Computed values

Crystal & Symmetry & Case & Functional & Remark & Isotropic ¹⁷⁷Hf hyperfine coupling a [MHz] & Axial ¹⁷⁷Hf hyperfine coupling b (A∥ = a + 2b) [MHz] \\
\hline
monoclinic HfO2 & P21/c & S on O's site next to Si on Hf's site, charge -1, spin 1/2, on the O site with 4 Hf at a mean 2.20 Å, about C1 symmetry, nucleus: Hf with 6 O at 2.03 to 2.21 Å and 1 S at 2.50 Å, 4.33 Å from the atom with the most spin & HSE06 hybrid DFT & this charge is never the stable one; the isotropic part lacks core polarization & 43.8 & 4.68 \\